{"compound": "YBe2", "space_group": "P6/mmm", "method": "r2SCAN+rVV10", "mean atomic volume [A^3/atom]": 16.8}
{"compound": "C₄Ti₃W", "space_group": "P6₃/mmc", "method": "r2SCAN", "mass per unit volume [g cm⁻³]": 7.70, "signed distance to the hull of all other phases (positive above) [meV atom⁻¹]": 3, "energy of cohesion [eV atom⁻¹]": 7.36, "DOS at the Fermi level [per eV per atom]": 0.06}
{"compound": "Ge₂Ir₂PbSn₃", "space_group": "P2₁", "method": "r2SCAN", "bulk modulus [GPa]": 90}
{"compound": "(001)-oriented AuReTa₂ surface", "space_group": "P4/nmm", "method": "r2SCAN", "workfunction [eV]": 5.02}
{"compound": "AsSi₃Ti₂", "space_group": "I4̄m2", "method": "r2SCAN", "mean atomic volume [A^3/atom]": 14.9}
{"compound": "Ag2UW2O10", "space_group": "Pnma", "system": "(001) surface", "method": "r2SCAN", "valence band maximum below the vacuum level [eV]": 6.50}
{"compound": "(331)-oriented GaRu₂Sc surface", "space_group": "Fm3̄m", "method": "r2SCAN", "surface energy σ [J/m2]": 1.87}
{"compound": "(011̄2)-oriented CaH₃IO₆ surface", "space_group": "R3", "method": "r2SCAN+rVV10", "surface energy σ [J/m2]": 0.61}
{"compound": "CeO₁₆Th₆Zr", "space_group": "R3̄m", "method": "r2SCAN, of the electrons alone, at long wavelengths", "Δn": 0.022, "refractive index": 2.221}
{"compound": "AuIr₁₈Ni₈", "space_group": "Immm", "method": "r2SCAN", "magnetic moment [Bohr magnetons per atom]": 0.00}
{"compound": "(101̄2)-oriented B₆HfTi₂ surface", "space_group": "R3̄m", "method": "r2SCAN", "surface energy σ [J/m2]": 3.29}
{"compound": "Ba₃NaS₄SiSr", "space_group": "I4̄", "system": "neutral S-site vacancy, S-rich regime", "method": "r2SCAN", "defect formation energy [eV]": 4.97}